PBEsol at r2SCAN's lattice gives a nearest-neighbor Si_C–Si_C pair in 4H-carborundum (4H polytype, charge +2, Cs symmetry, local vibrational mode: the 2nd highest of 3, mostly of atoms other than the defect's Si, in a phonon gap) (remark: its lab check passed, but had no case like this) a harmonic vibrational wavenumber of 641 cm^-1.
HSE06 gives the •Ga≡N3 defect near the interface of SiO2 on polar-face GaN (0.7 Å into the GaN from interface 1, the Ga face, (0001), of GaN against SiO2, total charge 0, reaction: among the atoms of Ga-F + H2O, a step that breaks Ga-F, Ga-O and Ga-O and forms Ga-O, Ga-O and Ga-F) (remark: one path at one site in one model; a more direct path may be much lower; not checked against measurements) a relative energy of the transition structure (zero: neutral passivated defect alone + gaseous H2O) of 0.28 eV.
HSE06 gives a nearest-neighbor Ga_Hf–V_O pair in hafnium zirconate (Pc) (on the O site with 2 Hf + 1 Zr neighbours at a mean 2.11 Å, net spin 1 μB at charge +2 and 0 μB at charge +1) (remark: from an extrapolated curve; such values missed their lab check) a Franck–Condon energy EFC in final charge state +2, from the ground-state geometry of initial charge state +1 of 1.18 eV and a HR factor, q = +2, starting at the q = +1 geometry of 36.
PBEsol gives the band of the symmetric Si-C stretch of CH3 bonded to Si (mixed with the symmetric Si-O stretch of O bonded to two Si; one mode per cell) at the reacting site before the step O-SiMe3* + Si2Cl6 → O-Si(SiCl3)Cl2* + SiMe3Cl (earlier: SiMe3(NMe2) binds at O-H and loses NMe2 as HNMe2; SiCl3 = trichlorosilyl) on Q³ α-cristobalite SiO2(101) surface (4.9 SiOH nm⁻²) (1.6 nm² cell) (remark: such values missed their lab check in r2SCAN+rVV10; less sure, as it couples to atoms that were held) an ω_harm of 586 cm^-1.
r2SCAN+rVV10 gives the etch step F2(g) → F (on the site's neighbour Si) + F (on the site's neighbour Si), with the surface's Si-Si and As-Si parted (the first reaction of F2 near the Si-Si back bond of (*Si)2(*SiH)SiH; doped with As; As in place of a subsurface Si, two bonds from the site) on dimerized Si(100)-(2×1) with one terminal Si-H bond per dimer atom (1.18 nm² cell) (remark: this method missed its lab check on barriers; another bond may react more easily; for very heavy doping, and the dopant's effect is uncertain by about 0.1 eV; no saddle was found) an Ea from the start of the path of 0.00 eV.
binary-encounter-Bethe (BEB) theory on G0W0 levels//ωB97X-D3(BJ) gives gaseous CF3CF=CHF (name: (Z)-1,2,3,3,3-pentafluoropropene) (remark: this method missed its lab check) a maximum total electron ionization cross section σ_max of 10.7 Å².
harmonic transition-state theory on RPBE//rev-vdW-DF2 gives the reaction Zr(N(CH3)2)3(Cp)* → Zr(CH3NCH2)(N(CH3)2)2(Cp)* + H* on Si-terminated ZrSi2(021) (axes c < a < b) (remark: no saddle was found on the path) a 300 °C reverse rate constant per site at unit coverages, log10(k/s⁻¹) of 5.4 and a log10 of the probability of reaction per surface impingement from the gas at 300 °C of -21.0.
ωB97M-V/SMD//B3LYP-D4 with no outer waters gives the neutral complex [Zr(C5HF6O2)(OH)3(H2O)] in water (distorted octahedral, singlet, ligand bound by 2 carbonyl O; ligand, in any protonation state: hexafluoroacetylacetonate) a net atomic charge of zirconium from intrinsic atomic orbitals of 1.71 e, an intrinsic atomic orbital charge on the hexafluoroacetylacetonate ligand of -0.54 e, a q_IAO(H2O ligand) of 0.17 e, an average IAO charge per hydroxide ligand of -0.45 e and a most positive IAO partial charge among the hydrogen atoms of 0.440 e.
r2SCAN+rVV10 on r2SCAN geometries predicts that Y_i in amorphous HfO2 (charge +3, mean over cells) (remark: not checked against measurements; a learned potential made the glass; a lower path may be missing; the glass settles at the lowest site, which raises the barrier) has a barrier for 10 Å migration out of its deepest site of 5.15 eV.
r2SCAN gives the Bi_O defect in iridium(IV) oxide (P42/mnm) (rich limits set by the pure elements or spontaneous vacancies, ignoring other compounds) (remark: not checked against measurements) a dissolution energy of Bi from bulk Bi (Ir-rich) of 7.61 eV and a dissolution energy of Bi from bulk Bi (O-rich) of 9.04 eV.
PBEsol on HSE06 geometries gives a nearest-neighbor Ca_Hf–N_O pair in monoclinic hafnium(IV) oxide (charge +1, spin 1, on the O site with 3 Hf at a mean 2.08 Å, about C1 symmetry, nucleus: Ca with 6 O at 2.14 to 2.43 Å and 1 N at 2.37 Å, part of the defect, 2.37 Å from the atom with the most spin) (remark: the isotropic part lacks core polarization) an a_iso for calcium-43 of -0.26 MHz and an anisotropic ⁴³Ca hyperfine constant b (A∥ = a + 2b) of -0.89 MHz.
TASK predicts that interstitial O near the interface of amorphous Al2O3 on monolayer MoS2 (0.4 Å into the monolayer MoS2 from interface 1, bonded to 1 S at charge 0, bonded to 2 Al + 1 H at charge -2) (remark: one site in one model; includes a wider rearrangement of the stack; the defect moves or rebonds away from this site; not converged with the cell's size; its depth differs with its charge; the same calculation in HSE06 missed its lab check) has a U_eff = E(q+1) + E(q−1) − 2E(q) at q = -1 of -1.69 eV.